Relaxed structures from a DFT study of Co on Y's site in YAl3N4 (Cm)

They can include metastable forms and reference structures, such as a clean host or a free molecule. Learned potentials proposed many of the starting structures, and made any amorphous part.

A periodic cell (Al27CoN36Y8, charge +3, net moment 3 μB), relaxed in DD-RSH-CAM with forces of up to 0.27 eV/Å left:
72
Lattice="0 -9.8123 0 9.1326 0 5.0285 -8.6343 -4.9061 5.0669" pbc="T T T"
Y 0.049 -6.787 0.169
Y 0.05 -3.022 0.168
N 0.13 -4.905 1.157
N 0.106 -9.124 1.384
N 0.106 -0.689 1.386
Al 1.814 -4.904 2.022
Al 2.09 -8.289 2.128
Al 2.087 -1.519 2.128
Al -1.342 -4.906 2.316
Al -1.502 -11.303 2.492
Al -1.502 -8.322 2.491
N -1.136 -6.616 3.23
N -1.135 -3.196 3.232
N 4.767 -4.907 3.433
N 4.743 -8.208 3.474
N 4.743 -1.606 3.474
N -1.329 -9.812 3.596
N 1.306 -8.221 3.858
N 1.29 -4.905 3.87
N 1.305 -1.588 3.859
N -4.705 -9.81 4.007
N -4.627 -6.536 3.979
N -4.628 -3.272 3.978
Al 0.437 -6.559 4.348
Al 0.437 -3.251 4.349
Al -5.57 -11.469 4.473
Al 0.368 -9.811 4.506
Al -5.569 -8.152 4.473
Al 6.348 -8.161 4.489
Al -5.491 -4.904 4.518
Al 6.409 -4.905 4.484
Al 6.348 -1.649 4.49
Y -2.627 -6.554 4.975
Y 3.215 -4.907 5.02
Y -2.628 -3.261 4.976
Y 3.206 -11.438 5.086
Y 3.207 -8.19 5.086
Y -2.823 -9.813 5.197
N -2.502 -4.908 6.32
N -2.542 -11.522 6.423
N 3.264 -9.814 6.443
N -2.543 -8.106 6.423
N 0.123 -6.548 6.438
N 3.313 -6.525 6.404
N 0.124 -3.264 6.439
N 3.313 -3.29 6.405
N -5.918 -11.504 6.501
N 5.981 -11.412 6.502
N 0.096 -9.812 6.521
N 5.981 -8.209 6.503
N -5.919 -8.116 6.502
N -5.64 -4.905 6.54
N 6.004 -4.905 6.493
Al -0.798 -4.906 7.02
Al 5.024 -6.517 7.131
Al 5.024 -3.293 7.131
Al -0.828 -11.458 7.168
Al 4.96 -9.811 7.173
Al -0.828 -8.166 7.168
Al 1.826 -6.569 7.487
Al -3.913 -4.907 7.501
Al 1.826 -3.247 7.488
Al -3.961 -11.48 7.573
Al 1.795 -9.814 7.585
Al -3.963 -8.146 7.573
N 1.892 -11.483 8.56
N 1.892 -8.145 8.56
N 1.885 -4.908 8.585
N -1.29 -4.904 8.999
N -1.33 -11.477 9.08
N -1.33 -8.143 9.08
Co 0.41 -4.907 9.661

A periodic cell (Al27CoN36Y8, net moment 4 μB), relaxed in DD-RSH-CAM with forces of up to 0.16 eV/Å left:
72
Lattice="0 -9.8123 0 9.1326 0 5.0285 -8.6343 -4.9061 5.0669" pbc="T T T"
N 0.129 -8.366 1.223
N 0.13 -1.445 1.223
N 0.144 -4.906 1.29
Al 1.832 -8.233 2.043
Al 1.833 -1.576 2.043
Al 1.839 -4.905 2.065
Al -1.325 -8.227 2.405
Al -1.325 -4.906 2.414
Al -1.325 -1.584 2.405
N -1.219 -9.812 3.45
N -1.195 -6.565 3.388
N 4.713 -4.907 3.423
N -1.194 -3.246 3.387
N 4.76 -8.191 3.461
N 4.76 -1.623 3.46
N 1.295 -8.183 3.917
N 1.292 -4.904 3.937
N 1.295 -1.625 3.918
N -4.639 -9.81 3.967
N -4.646 -6.521 3.988
N -4.646 -3.286 3.988
Al 0.407 -6.546 4.433
Al 6.334 -4.904 4.448
Al 0.407 -3.262 4.433
Al -5.528 -11.45 4.477
Al 0.397 -9.811 4.454
Al -5.528 -8.171 4.477
Al 6.379 -8.186 4.477
Al -5.577 -4.904 4.539
Al 6.379 -1.622 4.477
Co 9.111 -9.812 5.022
Y 3.22 -8.161 5.039
Y -2.683 -6.528 5.037
Y 3.213 -4.906 5.039
Y -2.682 -3.286 5.037
Y 3.221 -1.65 5.04
Y -8.614 -11.515 5.063
Y -2.712 -9.813 5.052
Y -8.613 -8.109 5.064
N -2.569 -11.465 6.379
N 3.344 -9.812 6.36
N -2.569 -8.162 6.38
N 3.321 -6.52 6.412
N -2.524 -4.907 6.419
N 3.321 -3.292 6.412
N -5.843 -11.465 6.522
N 0.096 -9.811 6.501
N -5.843 -8.157 6.522
N 6.011 -8.175 6.505
N 0.11 -6.544 6.503
N 6.012 -4.904 6.5
N 0.11 -3.267 6.504
N 6.011 -1.634 6.503
N -5.763 -4.904 6.562
Al -0.862 -11.45 7.134
Al 5.044 -9.81 7.122
Al -0.862 -8.172 7.134
Al 5.04 -6.53 7.138
Al 5.04 -3.279 7.138
Al -0.814 -4.905 7.169
Al -4.028 -11.467 7.515
Al 1.874 -9.813 7.49
Al -4.028 -8.159 7.515
Al 1.845 -6.533 7.537
Al -4.015 -4.907 7.521
Al 1.845 -3.281 7.537
N 1.995 -11.439 8.482
N 1.994 -8.187 8.482
N 1.847 -4.907 8.634
N -1.404 -11.44 9.009
N -1.404 -8.18 9.009
N -1.255 -4.904 9.087

A periodic cell (Al27CoN36Y8, charge -1, net moment 3 μB), relaxed in DD-RSH-CAM with forces of up to 0.13 eV/Å left:
72
Lattice="0 -9.8123 0 9.1326 0 5.0285 -8.6343 -4.9061 5.0669" pbc="T T T"
N 0.139 -8.301 1.271
N 0.144 -4.907 1.284
N 0.139 -1.511 1.271
Al 1.814 -8.233 2.048
Al 1.814 -1.578 2.048
Al 1.835 -4.905 2.06
Al -1.301 -8.221 2.409
Al -1.311 -4.905 2.422
Al -1.302 -1.588 2.409
N -1.199 -6.553 3.409
N 4.717 -4.906 3.427
N -1.197 -3.255 3.409
N 4.74 -1.629 3.449
N -1.22 -9.811 3.468
N 4.74 -8.182 3.45
N 1.297 -8.183 3.946
N 1.293 -4.906 3.941
N 1.297 -1.627 3.946
N -4.636 -9.81 3.965
N -4.639 -6.529 3.982
N -4.638 -3.279 3.982
Al 0.403 -6.548 4.447
Al 6.341 -4.905 4.446
Al 0.405 -3.263 4.447
Al -5.527 -11.451 4.475
Al 0.398 -9.812 4.464
Al -5.527 -8.171 4.475
Al 6.37 -8.204 4.463
Al -5.59 -4.905 4.517
Al 6.37 -1.606 4.463
Y 3.223 -8.164 5.039
Y -2.691 -6.534 5.038
Y 3.215 -4.904 5.035
Y -2.69 -3.28 5.038
Y 3.224 -1.651 5.039
Y -8.615 -11.526 5.06
Y -2.717 -9.813 5.053
Y -8.616 -8.1 5.061
N -2.569 -11.459 6.383
N 3.348 -9.813 6.364
N -2.57 -8.168 6.384
N 3.339 -6.525 6.394
N -2.538 -4.907 6.396
N 3.338 -3.287 6.396
N -5.831 -11.459 6.522
N 0.098 -9.811 6.513
N -5.831 -8.164 6.522
N 6.015 -8.178 6.508
N 0.103 -6.544 6.507
N 6.019 -4.905 6.502
N 0.103 -3.267 6.507
N 6.014 -1.631 6.507
N -5.765 -4.905 6.559
Al -0.864 -11.452 7.139
Al 5.052 -9.81 7.12
Al -0.865 -8.172 7.139
Al 5.05 -6.537 7.134
Al 5.05 -3.272 7.134
Al -0.837 -4.905 7.186
Al -4.035 -11.462 7.513
Al 1.881 -9.811 7.5
Al -4.035 -8.162 7.514
Al 1.863 -6.515 7.531
Al -4.017 -4.905 7.514
Al 1.861 -3.296 7.532
N 2.004 -11.445 8.475
N 2.004 -8.177 8.475
N 1.91 -4.905 8.563
N -1.415 -11.447 9.009
N -1.415 -8.174 9.008
N -1.347 -4.905 9.04
Co 0.462 -4.906 10.056

A periodic cell (Al27CoN36Y8, charge -2, net moment 2 μB), relaxed in DD-RSH-CAM:
72
Lattice="0 -9.8123 0 9.1326 0 5.0285 -8.6343 -4.9061 5.0669" pbc="T T T"
N 0.131 -1.459 1.231
N 0.153 -8.278 1.311
N 0.138 -4.909 1.262
Al 1.822 -4.913 2.044
Al 1.797 -1.554 2.029
Al 1.823 -8.224 2.052
Al -1.296 -8.217 2.413
Al -1.31 -4.904 2.401
Al -1.298 -1.572 2.38
N 4.746 -8.186 3.443
N -1.194 -6.545 3.412
N 4.691 -4.898 3.439
N -1.197 -3.247 3.365
N -1.217 -9.81 3.47
N 4.71 -1.647 3.461
N 1.293 -4.907 3.927
N 1.293 -1.619 3.928
N -4.613 -9.805 3.967
N 1.302 -8.18 3.959
N -4.604 -6.547 3.984
N -4.614 -3.283 4.008
Al 0.407 -6.543 4.447
Al 0.396 -3.261 4.417
Al -5.507 -11.447 4.488
Al 0.4 -9.81 4.465
Al -5.515 -8.174 4.477
Al 6.386 -8.211 4.452
Al -5.562 -4.923 4.525
Al 6.322 -4.898 4.455
Al 6.347 -1.624 4.473
Y 3.238 -8.172 5.027
Y -2.668 -6.539 5.049
Y -2.646 -3.284 5.04
Y -2.703 -9.814 5.061
Y -8.606 -8.081 5.061
Y 3.2 -4.899 5.062
Y 3.2 -1.662 5.064
N -2.577 -11.459 6.387
N 3.358 -9.808 6.362
N -2.577 -8.173 6.403
N 3.355 -6.545 6.388
N -2.545 -4.914 6.403
N 0.068 -3.271 6.443
N 3.303 -3.289 6.44
N -5.816 -11.453 6.53
N 0.097 -9.813 6.519
N -5.842 -8.164 6.506
N 6.026 -8.18 6.51
N 0.105 -6.548 6.512
N 6.004 -4.903 6.507
N 5.998 -1.637 6.511
N -5.756 -4.902 6.564
Al -0.867 -11.469 7.146
Al 5.061 -9.81 7.121
Al 5.063 -6.545 7.134
Al -0.868 -8.173 7.153
Al -0.839 -4.894 7.205
Al 5.029 -3.275 7.156
Al -4.037 -11.459 7.522
Al 1.895 -9.809 7.508
Al -4.063 -8.165 7.515
Al 1.882 -6.543 7.532
Al -4.019 -4.916 7.524
Al 1.787 -3.312 7.616
N 2.051 -11.409 8.483
N 2.018 -8.188 8.475
N 1.979 -4.977 8.555
N -1.457 -11.423 9.006
N -1.42 -8.179 9.02
N -1.406 -4.939 9.037
Co 0.47 -14.589 9.954
Y 0.507 -11.568 10.034

A periodic cell (Al27CoN36Y8, charge +2, net moment 2 μB), relaxed in DD-RSH-CAM with forces of up to 0.12 eV/Å left:
72
Lattice="0 -9.8123 0 9.1326 0 5.0285 -8.6343 -4.9061 5.0669" pbc="T T T"
Y 0.028 -6.638 0.019
Y 0.028 -3.177 0.02
N 0.104 -8.506 1.234
N 0.104 -1.306 1.228
N 0.132 -4.909 1.258
Al 1.894 -8.253 2.071
Al 1.828 -4.904 2.055
Al 1.889 -1.556 2.066
Al -1.395 -11.372 2.432
Al -1.401 -8.253 2.437
Al -1.346 -4.906 2.382
N -1.198 -6.576 3.354
N 4.724 -4.908 3.418
N -1.197 -3.235 3.355
N -1.25 -9.812 3.473
N 4.743 -8.185 3.478
N 4.743 -1.629 3.476
N 1.291 -8.194 3.892
N 1.288 -4.904 3.915
N 1.289 -1.613 3.89
N -4.652 -9.81 3.976
N -4.628 -6.515 4.001
N -4.628 -3.29 4.001
Al 0.418 -6.553 4.389
Al 0.419 -3.255 4.388
Al -5.531 -11.453 4.482
Al 0.385 -9.81 4.455
Al -5.53 -8.167 4.481
Al 6.335 -8.121 4.508
Al -5.532 -4.903 4.536
Al 6.347 -4.904 4.452
Al 6.335 -1.687 4.506
Y 3.214 -4.902 5.036
Y 3.197 -11.457 5.055
Y -2.738 -9.812 5.083
Y 3.197 -8.169 5.059
Y -2.656 -6.518 5.061
Y -2.657 -3.299 5.061
N -2.568 -11.485 6.386
N 3.32 -9.813 6.381
N -2.569 -8.142 6.387
N 3.329 -6.518 6.416
N 3.329 -3.29 6.417
N -5.878 -11.482 6.517
N 0.092 -9.811 6.497
N 6.003 -8.177 6.495
N -5.879 -8.14 6.515
N 0.138 -6.554 6.473
N -2.458 -4.908 6.52
N 6.008 -4.904 6.491
N 0.139 -3.256 6.474
N 6.005 -1.63 6.495
N -5.736 -4.904 6.55
Al -0.853 -11.445 7.133
Al 5.016 -9.811 7.131
Al -0.853 -8.177 7.133
Al 5.041 -6.517 7.144
Al -0.687 -4.905 7.082
Al 5.042 -3.29 7.143
Al -4.029 -11.467 7.524
Al 1.853 -9.813 7.509
Al -4.032 -8.161 7.524
Al 1.853 -6.57 7.505
Al 1.852 -3.243 7.505
Al -4.003 -4.907 7.559
N 1.971 -11.445 8.503
N 1.972 -8.181 8.502
N 1.829 -4.906 8.607
N -1.384 -11.443 9.019
N -1.384 -8.176 9.018
N -1.295 -4.903 9.035
Co 0.573 -4.912 9.991

A periodic cell (Al27CoN36Y8, charge +2, net moment 4 μB), relaxed in DD-RSH-CAM:
72
Lattice="0 -9.8123 0 9.1326 0 5.0285 -8.6343 -4.9061 5.0669" pbc="T T T"
Y 0.039 -6.65 0.023
Y 0.029 -3.196 0.017
N 0.123 -1.32 1.216
N 0.124 -8.483 1.281
N 0.131 -4.929 1.253
Al 1.945 -8.237 2.101
Al 1.828 -4.906 2.055
Al 1.889 -1.562 2.056
Al -1.38 -11.379 2.413
Al -1.346 -4.905 2.384
Al -1.425 -8.23 2.453
N -1.191 -3.236 3.343
N -1.229 -9.803 3.446
N -1.189 -6.574 3.354
N 4.726 -4.908 3.422
N 4.75 -8.188 3.475
N 4.745 -1.632 3.469
N 1.31 -8.188 3.907
N 1.289 -4.903 3.914
N 1.285 -1.616 3.884
N -4.642 -9.81 3.976
N -4.639 -6.515 4.001
N -4.64 -3.285 3.994
Al 0.422 -6.549 4.4
Al 0.412 -3.259 4.388
Al -5.528 -11.449 4.476
Al 0.398 -9.807 4.453
Al -5.531 -8.169 4.479
Al 6.335 -8.121 4.513
Al -5.536 -4.9 4.546
Al 6.346 -4.904 4.458
Al 6.333 -1.692 4.504
Y -2.666 -6.521 5.046
Y 3.212 -4.903 5.032
Y -2.664 -3.29 5.035
Y 3.198 -1.644 5.043
Y -2.72 -9.816 5.072
Y 3.218 -8.162 5.069
N -2.562 -11.478 6.385
N 3.323 -9.818 6.379
N -2.57 -8.153 6.382
N 3.317 -6.509 6.422
N 3.317 -3.287 6.414
N -5.871 -11.478 6.515
N 0.092 -9.812 6.495
N 5.999 -8.171 6.501
N -5.879 -8.147 6.512
N 0.123 -6.548 6.48
N -2.49 -4.903 6.453
N 6.006 -4.902 6.496
N 0.127 -3.263 6.483
N 6.008 -1.632 6.494
N -5.735 -4.901 6.562
Al -0.853 -11.448 7.133
Al 5.016 -9.818 7.132
Al -0.859 -8.177 7.134
Al -0.744 -4.906 7.088
Al 5.033 -3.286 7.142
Al 5.028 -6.506 7.151
Al -4.011 -11.463 7.526
Al 1.852 -9.809 7.502
Al -4.027 -8.164 7.519
Al 1.837 -6.56 7.513
Al -3.988 -4.911 7.542
Al 1.839 -3.25 7.508
N 1.965 -11.439 8.503
N 1.973 -8.181 8.496
N 1.837 -4.903 8.639
N -1.374 -11.444 9.03
N -1.385 -8.182 9.022
N -1.333 -4.913 9.022
Co 0.579 -4.931 10.043

A periodic cell (Al27CoN36Y8, charge +2, net moment 2 μB), relaxed in DD-RSH-CAM with forces of up to 0.17 eV/Å left:
72
Lattice="0 -9.8123 0 9.1326 0 5.0285 -8.6343 -4.9061 5.0669" pbc="T T T"
Y 0.03 -6.663 0.018
Y 0.022 -3.216 0.02
N 0.104 -1.336 1.209
N 0.105 -8.498 1.252
N 0.126 -4.943 1.26
Al 1.917 -8.242 2.09
Al 1.823 -4.912 2.055
Al 1.872 -1.566 2.057
Al -1.379 -11.377 2.415
Al -1.419 -8.241 2.443
Al -1.347 -4.909 2.391
N -1.197 -6.582 3.361
N 4.722 -4.908 3.415
N -1.198 -3.235 3.354
N -1.241 -9.808 3.459
N 4.741 -8.185 3.478
N 4.745 -1.628 3.475
N 1.3 -8.192 3.903
N 1.285 -4.902 3.916
N 1.281 -1.614 3.886
N -4.643 -9.807 3.974
N -4.629 -6.513 4
N -4.631 -3.281 3.995
Al 0.419 -6.551 4.398
Al 0.411 -3.256 4.389
Al -5.529 -11.446 4.475
Al 0.388 -9.808 4.457
Al -5.529 -8.166 4.479
Al 6.332 -8.119 4.505
Al -5.528 -4.897 4.533
Al 6.341 -4.904 4.454
Al 6.334 -1.689 4.507
Y 3.196 -11.448 5.045
Y 3.213 -4.9 5.031
Y -2.725 -9.814 5.078
Y 3.208 -8.159 5.066
Y -2.661 -6.508 5.063
Y -2.66 -3.301 5.056
N -2.566 -11.483 6.388
N 3.322 -9.812 6.382
N -2.571 -8.144 6.384
N 3.328 -6.505 6.419
N 3.327 -3.281 6.411
N -5.875 -11.484 6.512
N 0.09 -9.807 6.501
N 6 -8.171 6.493
N -5.88 -8.149 6.513
N 0.136 -6.55 6.481
N -2.464 -4.902 6.515
N 6.007 -4.9 6.494
N 0.14 -3.251 6.481
N 6.008 -1.628 6.495
N -5.744 -4.904 6.551
Al -0.853 -11.446 7.134
Al 5.018 -9.814 7.13
Al -0.858 -8.172 7.136
Al 5.038 -6.508 7.147
Al -0.697 -4.899 7.091
Al 5.04 -3.282 7.139
Al 1.851 -13.05 7.505
Al -4.023 -11.466 7.524
Al 1.853 -9.805 7.508
Al -4.031 -8.16 7.519
Al 1.851 -6.558 7.509
Al -4.004 -4.908 7.558
N 1.967 -11.435 8.502
N 1.974 -8.172 8.498
N 1.84 -4.89 8.609
N -1.382 -11.443 9.024
N -1.39 -8.178 9.019
N -1.303 -4.901 9.035
Co 0.602 -4.975 9.997

A periodic cell (Al27CoN36Y8, charge +1, net moment 1 μB), relaxed in DD-RSH-CAM:
72
Lattice="0 -9.8123 0 9.1326 0 5.0285 -8.6343 -4.9061 5.0669" pbc="T T T"
N 0.107 -8.447 1.271
N 0.137 -4.909 1.258
N 0.108 -1.369 1.271
Al 1.861 -8.263 2.069
Al 1.828 -4.907 2.058
Al 1.861 -1.553 2.07
Al -1.372 -11.378 2.439
Al -1.373 -8.254 2.441
Al -1.333 -4.909 2.39
N -1.195 -6.572 3.365
N 4.726 -4.911 3.42
N -1.193 -3.246 3.366
N -1.257 -9.816 3.494
N 4.751 -8.196 3.473
N 4.75 -1.626 3.471
N 1.29 -8.197 3.915
N 1.287 -4.908 3.922
N 1.289 -1.617 3.917
N -4.655 -9.813 3.975
N -4.634 -6.525 3.987
N -4.634 -3.287 3.987
Al 0.411 -6.555 4.409
Al 0.413 -3.26 4.411
Al -5.535 -11.459 4.476
Al 0.381 -9.813 4.471
Al -5.535 -8.168 4.473
Al 6.338 -8.132 4.511
Al -5.566 -4.907 4.512
Al 6.35 -4.907 4.453
Al 6.339 -1.682 4.508
Y -2.671 -6.526 5.045
Y 3.213 -4.906 5.03
Y -2.671 -3.296 5.044
Y 3.205 -1.646 5.048
Y -8.602 -11.55 5.081
Y -2.747 -9.817 5.092
Y 3.204 -8.174 5.05
Y -8.603 -8.08 5.081
N -2.571 -11.487 6.392
N 3.327 -9.816 6.38
N -2.573 -8.148 6.392
N 3.335 -6.528 6.396
N 3.336 -3.288 6.398
N -5.87 -11.483 6.523
N 0.09 -9.814 6.509
N 6.008 -8.183 6.504
N -5.872 -8.144 6.52
N 0.122 -6.555 6.476
N -2.491 -4.911 6.459
N 6.012 -4.907 6.492
N 0.123 -3.262 6.478
N 6.008 -1.631 6.501
N -5.746 -4.908 6.554
Al -0.857 -11.454 7.136
Al 5.023 -9.813 7.132
Al -0.859 -8.176 7.134
Al 5.04 -6.526 7.136
Al -0.739 -4.908 7.094
Al 5.042 -3.288 7.137
Al -4.032 -11.474 7.523
Al 1.858 -9.817 7.509
Al -4.035 -8.16 7.523
Al 1.857 -6.543 7.506
Al -4.004 -4.91 7.531
Al 1.858 -3.278 7.508
N 1.977 -11.454 8.49
N 1.976 -8.179 8.488
N 1.875 -4.912 8.553
N -1.388 -11.449 9.022
N -1.388 -8.177 9.021
N -1.341 -4.906 9.008
Co 0.53 -4.909 9.993

A periodic cell (Al27CoN36Y8, charge +1, net moment 3 μB), relaxed in DD-RSH-CAM:
72
Lattice="0 -9.8123 0 9.1326 0 5.0285 -8.6343 -4.9061 5.0669" pbc="T T T"
Y 0.025 -6.652 0.025
Y 0.026 -3.167 0.025
N 0.137 -4.91 1.245
N 0.13 -8.503 1.258
N 0.132 -1.314 1.257
Al 1.89 -8.264 2.079
Al 1.826 -4.908 2.056
Al 1.889 -1.552 2.078
Al -1.379 -11.371 2.432
Al -1.381 -8.259 2.433
Al -1.333 -4.909 2.382
N -1.176 -6.58 3.34
N -1.174 -3.237 3.341
N 4.724 -4.91 3.42
N -1.241 -9.815 3.486
N 4.752 -8.197 3.464
N 4.753 -1.622 3.462
N 1.302 -8.195 3.916
N 1.288 -4.908 3.92
N 1.301 -1.619 3.916
N -4.657 -9.813 3.978
N -4.645 -6.526 3.987
N -4.645 -3.287 3.987
Al 0.415 -6.554 4.416
Al 0.418 -3.262 4.416
Al -5.54 -11.458 4.477
Al 0.395 -9.814 4.475
Al -5.54 -8.17 4.476
Al 6.367 -8.187 4.473
Al -5.561 -4.908 4.534
Al 6.35 -4.907 4.45
Al 6.367 -1.628 4.473
Y -2.667 -6.536 5.019
Y 3.213 -4.906 5.032
Y -2.667 -3.285 5.018
Y -2.739 -9.816 5.085
Y 3.221 -8.173 5.055
Y 3.222 -1.65 5.052
N -2.57 -11.484 6.386
N 3.322 -9.817 6.386
N -2.571 -8.149 6.387
N 3.316 -6.522 6.41
N -2.52 -4.91 6.393
N 3.317 -3.296 6.413
N -5.875 -11.483 6.521
N 0.088 -9.814 6.505
N 6.006 -8.187 6.502
N -5.875 -8.145 6.519
N 0.106 -6.548 6.486
N 6.007 -4.908 6.495
N 0.106 -3.269 6.486
N 6.007 -1.628 6.501
N -5.736 -4.908 6.56
Al -0.86 -11.455 7.138
Al 5.022 -9.814 7.135
Al -0.861 -8.175 7.138
Al 5.034 -6.528 7.136
Al -0.812 -4.908 7.138
Al 5.034 -3.287 7.136
Al -4.023 -11.477 7.523
Al 1.848 -9.817 7.509
Al -4.024 -8.156 7.524
Al 1.833 -6.544 7.516
Al -3.99 -4.909 7.517
Al 1.833 -3.276 7.516
N 1.963 -11.452 8.499
N 1.962 -8.181 8.498
N 1.843 -4.911 8.62
N -1.384 -11.452 9.024
N -1.383 -8.174 9.025
N -1.255 -4.907 9.066
Co 0.469 -4.911 9.995

A periodic cell (Al27CoN36Y8, charge +1, net moment 5 μB), relaxed in DD-RSH-CAM with forces of up to 0.14 eV/Å left:
72
Lattice="0 -9.8123 0 9.1326 0 5.0285 -8.6343 -4.9061 5.0669" pbc="T T T"
N 0.122 -8.426 1.195
N 0.123 -1.388 1.194
N 0.141 -4.907 1.273
Al 1.871 -8.241 2.05
Al 1.871 -1.565 2.05
Al 1.835 -4.904 2.059
Al -1.362 -11.385 2.412
Al -1.362 -8.239 2.414
Al -1.332 -4.908 2.397
N -1.225 -9.812 3.446
N -1.188 -6.576 3.362
N 4.714 -4.908 3.423
N -1.186 -3.237 3.36
N 4.765 -8.193 3.472
N 4.764 -1.623 3.472
N 1.295 -8.186 3.894
N 1.29 -4.903 3.927
N 1.294 -1.621 3.894
N -4.642 -9.809 3.969
N -4.642 -6.518 3.996
N -4.642 -3.288 3.995
Al 0.396 -9.81 4.447
Al 0.413 -6.546 4.415
Al 6.333 -4.904 4.448
Al 0.413 -3.261 4.414
Al -5.527 -11.45 4.479
Al -5.527 -8.17 4.479
Al 6.366 -8.16 4.502
Al 6.365 -1.647 4.5
Al -5.553 -4.904 4.554
Y 3.214 -8.159 5.043
Y -2.669 -6.519 5.038
Y 3.21 -4.907 5.041
Y -2.669 -3.295 5.037
Y 3.214 -1.651 5.043
Y -8.612 -11.514 5.058
Y -2.716 -9.813 5.061
Y -8.612 -8.111 5.057
N -2.572 -11.473 6.379
N 3.333 -9.812 6.361
N -2.572 -8.154 6.379
N 3.315 -6.519 6.422
N -2.503 -4.906 6.439
N 3.314 -3.294 6.421
N -5.856 -11.474 6.52
N 0.094 -9.811 6.492
N 6.006 -8.173 6.507
N -5.858 -8.146 6.52
N 0.117 -6.545 6.504
N 6.006 -4.904 6.498
N 0.117 -3.265 6.505
N 6.006 -1.634 6.505
N -5.746 -4.903 6.563
Al -0.864 -11.447 7.131
Al 5.029 -9.81 7.125
Al -0.864 -8.175 7.131
Al 5.035 -6.522 7.145
Al 5.035 -3.287 7.144
Al -0.787 -4.905 7.154
Al -4.025 -11.468 7.52
Al 1.866 -9.815 7.49
Al -4.026 -8.16 7.52
Al 1.84 -6.552 7.533
Al -3.997 -4.908 7.533
Al 1.84 -3.265 7.533
N 1.988 -11.438 8.487
N 1.988 -8.191 8.486
N 1.836 -4.909 8.679
N -1.399 -11.439 9.012
N -1.399 -8.18 9.012
N -1.228 -4.903 9.13
Co 0.475 -4.9 10.049

A periodic cell (Al27CoN36Y8, charge +1, net moment 5 μB), relaxed in DD-RSH-CAM with forces of up to 0.14 eV/Å left:
72
Lattice="0 -9.8123 0 9.1326 0 5.0285 -8.6343 -4.9061 5.0669" pbc="T T T"
Y 0.031 -6.662 0.045
Y 0.032 -3.143 0.045
N 0.14 -4.903 1.246
N 0.138 -8.51 1.27
N 0.139 -1.299 1.273
Al 1.903 -8.247 2.071
Al 1.834 -4.904 2.053
Al 1.905 -1.562 2.073
Al -1.386 -11.383 2.432
Al -1.384 -8.241 2.431
Al -1.333 -4.905 2.386
N -1.183 -6.57 3.352
N 4.73 -4.906 3.426
N -1.183 -3.239 3.352
N -1.235 -9.812 3.47
N 4.754 -8.192 3.463
N 4.753 -1.622 3.462
N 1.297 -8.192 3.907
N 1.291 -4.904 3.914
N 1.298 -1.617 3.908
N -4.648 -9.81 3.977
N -4.645 -6.526 3.986
N -4.644 -3.282 3.985
Al 0.414 -6.547 4.415
Al 0.413 -3.262 4.415
Al -5.536 -11.452 4.474
Al 0.395 -9.811 4.468
Al -5.536 -8.169 4.474
Al 6.368 -8.185 4.473
Al -5.56 -4.905 4.529
Al 6.358 -4.904 4.454
Al 6.368 -1.623 4.472
Y 3.22 -8.171 5.049
Y -2.672 -6.528 5.024
Y 3.213 -4.907 5.032
Y -2.672 -3.287 5.024
Y 3.222 -1.641 5.05
Y -2.729 -9.814 5.085
N -2.563 -11.479 6.389
N 3.321 -9.812 6.387
N -2.563 -8.149 6.389
N 3.318 -6.523 6.407
N -2.522 -4.907 6.397
N 3.318 -3.291 6.407
N -5.862 -11.475 6.518
N 0.093 -9.812 6.503
N 6.006 -8.18 6.503
N -5.862 -8.145 6.519
N 0.111 -6.546 6.488
N 6.01 -4.904 6.496
N 0.112 -3.265 6.489
N 6.006 -1.629 6.501
N -5.734 -4.904 6.558
Al -0.853 -11.452 7.143
Al 5.022 -9.81 7.132
Al -0.853 -8.171 7.143
Al 5.033 -6.524 7.136
Al -0.814 -4.905 7.133
Al 5.033 -3.286 7.137
Al -4.016 -11.469 7.525
Al 1.848 -9.813 7.513
Al -4.016 -8.157 7.525
Al 1.838 -6.54 7.517
Al -3.992 -4.907 7.519
Al 1.837 -3.275 7.518
N 1.96 -11.45 8.506
N 1.96 -8.177 8.507
N 1.854 -4.908 8.613
N -1.374 -11.451 9.032
N -1.373 -8.169 9.032
N -1.264 -4.904 9.058
Co 0.465 -4.902 9.966

A periodic cell (Al27CoN36Y8, charge +4, net moment 2 μB), relaxed in HSE06 with forces of up to 0.16 eV/Å left:
72
Lattice="0 -9.8123 0 9.1326 0 5.0285 -8.6343 -4.9061 5.0669" pbc="T T T"
Y 0.018 -6.79 0.197
Y 0.054 -2.994 0.151
N 0.15 -4.882 1.151
N 0.113 -9.138 1.364
N 0.118 -0.68 1.372
Al 1.83 -4.891 2.023
Al 2.115 -8.282 2.119
Al 2.127 -1.529 2.148
Al -1.31 -4.908 2.316
Al -1.479 -11.298 2.495
Al -1.504 -8.32 2.481
N -1.121 -6.619 3.214
N -1.177 -3.2 3.265
N 4.723 -8.206 3.464
N 4.749 -4.907 3.451
N 4.689 -1.609 3.5
N -1.317 -9.805 3.59
N 1.318 -8.225 3.842
N 1.31 -4.896 3.881
N -4.725 -3.28 3.876
N 1.311 -1.595 3.867
N -4.694 -9.813 3.991
N -4.613 -6.535 3.969
Al 0.455 -6.561 4.344
Al 0.423 -3.254 4.362
Al -5.62 -11.404 4.479
Al 0.377 -9.807 4.512
Al -5.556 -8.154 4.47
Al 6.334 -8.158 4.478
Al -5.553 -4.973 4.516
Al 6.422 -4.906 4.466
Al 6.338 -1.647 4.468
Y -2.603 -6.563 4.977
Y -2.697 -3.263 4.978
Y 3.185 -11.47 5.147
Y 3.207 -8.198 5.078
Y 3.218 -4.877 5.064
Y -2.808 -9.803 5.193
N -2.5 -4.897 6.321
N -2.546 -11.532 6.409
N 3.262 -9.83 6.444
N -2.558 -8.1 6.434
N 0.12 -6.552 6.419
N 3.316 -6.515 6.396
N 0.155 -3.264 6.437
N -5.901 -11.5 6.477
N 0.088 -9.81 6.518
N 5.977 -8.209 6.49
N -5.891 -8.116 6.499
N -5.627 -4.905 6.51
N 6.04 -4.915 6.473
N 6.013 -1.599 6.484
N 3.384 -3.301 6.598
Al -0.784 -4.905 7.016
Al 5.04 -6.523 7.123
Al 5.192 -3.289 7.069
Al -0.824 -11.462 7.163
Al 4.974 -9.809 7.163
Al -0.834 -8.162 7.166
Al 1.806 -6.578 7.474
Al -3.916 -4.913 7.513
Al 1.784 -13.065 7.563
Al -3.965 -11.472 7.577
Al 1.769 -9.806 7.585
Al -3.996 -8.148 7.568
N 1.855 -11.465 8.58
N 1.902 -8.145 8.552
N 1.851 -4.934 8.603
N -1.314 -4.903 8.985
N -1.339 -11.481 9.066
N -1.334 -8.138 9.072
Co 0.369 -4.913 9.675
